Computed values

MACE-MPA-0 (machine-learned potential) gives ThFe4Al8 [I4/mmm] a VRH shear modulus G of 74.77 GPa, a Young's modulus (Voigt–Reuss–Hill average) of 185.0 GPa, an elastic stiffness constant C11 of 251.6 GPa, an elastic stiffness constant C12 of 26.66 GPa, an elastic stiffness constant C13 of 56.63 GPa and an elastic stiffness constant C33 of 276.1 GPa.